Computed values

Calculations on an O vacancy in the near-interface region of crystalline monoclinic ZrO2(001) on amorphous SiO2 (at a depth of 0.6 Å in amorphous SiO2 from interface 2, with 1 Si and 1 Zr nearest neighbors) with HISS (remark: one site in one model; not converged with the cell's size; the same calculation in HSE06 missed its lab check) yield a (+2/0) charge transition level above the VBM of monoclinic ZrO2 of 4.35 eV.